Calculated properties

Calculations on intermetallic YScAgAu (P4mm) with r2SCAN meta-GGA yield a plasma frequency ωp of 4.65 eV, an rms electron group velocity at EF of 5.33 ×10⁵ m/s, a product of electrical resistivity ρ and carrier mean free path λ of 12.8 ×10⁻¹⁶ Ω m², a minimum plasma frequency of 3.66 eV, a maximum plasma frequency of 5.07 eV and an electrical resistivity times electron mean free path (ρ·λ) for transport along the best axis of 11.2 ×10⁻¹⁶ Ω m².

Calculations on the praseodymium palladium sulfide PrPd3S4 (Pm-3n) with r2SCAN meta-GGA yield a plasma frequency ωp of 2.30 eV, an rms electron group velocity at EF of 2.80 ×10⁵ m/s and a product of electrical resistivity ρ and carrier mean free path λ of 29.9 ×10⁻¹⁶ Ω m².

Calculations on CaGaTeO5 (C2/c) with r2SCAN meta-GGA yield a plasma frequency ωp of 1.46 eV, an rms electron group velocity at EF of 3.28 ×10⁵ m/s, a product of electrical resistivity ρ and carrier mean free path λ of 80.8 ×10⁻¹⁶ Ω m², a minimum plasma frequency of 0.65 eV, a maximum plasma frequency of 2.27 eV and an electrical resistivity times electron mean free path (ρ·λ) for transport along the best axis of 36.1 ×10⁻¹⁶ Ω m².

With r2SCAN meta-GGA, we obtain for the palladium zinc phosphide Pd7ZnP2 (I4/mmm) a plasma frequency ωp of 4.71 eV, an rms electron group velocity at EF of 5.95 ×10⁵ m/s, a product of electrical resistivity ρ and carrier mean free path λ of 14.8 ×10⁻¹⁶ Ω m², a minimum plasma frequency of 4.47 eV, a maximum plasma frequency of 5.16 eV and an electrical resistivity times electron mean free path (ρ·λ) for transport along the best axis of 12.8 ×10⁻¹⁶ Ω m².

Calculations on intermetallic Ta2Co2Zn (P4/mbm) with r2SCAN meta-GGA yield a plasma frequency ωp of 2.87 eV, an rms electron group velocity at EF of 3.51 ×10⁵ m/s, a product of electrical resistivity ρ and carrier mean free path λ of 22.3 ×10⁻¹⁶ Ω m², a minimum plasma frequency of 2.47 eV, a maximum plasma frequency of 3.53 eV and an electrical resistivity times electron mean free path (ρ·λ) for transport along the best axis of 15.3 ×10⁻¹⁶ Ω m².

Calculations on antiperovskite Lu3AlC (Pm-3m) with r2SCAN meta-GGA yield a plasma frequency ωp of 1.11 eV, an rms electron group velocity at EF of 3.40 ×10⁵ m/s and a product of electrical resistivity ρ and carrier mean free path λ of 143 ×10⁻¹⁶ Ω m².

With r2SCAN meta-GGA, we obtain for CaLaAu2 (Fm-3m) a plasma frequency ωp of 5.17 eV, an rms electron group velocity at EF of 6.15 ×10⁵ m/s and a product of electrical resistivity ρ and carrier mean free path λ of 11.7 ×10⁻¹⁶ Ω m².

Calculations on the calcium arsenide Ca5As2 (P-1) with r2SCAN+rVV10 yield a plasma frequency ωp of 0.59 eV, an rms electron group velocity at EF of 1.96 ×10⁵ m/s, a product of electrical resistivity ρ and carrier mean free path λ of 289 ×10⁻¹⁶ Ω m², a minimum plasma frequency of 0.39 eV, a maximum plasma frequency of 0.75 eV and an electrical resistivity times electron mean free path (ρ·λ) for transport along the best axis of 192 ×10⁻¹⁶ Ω m².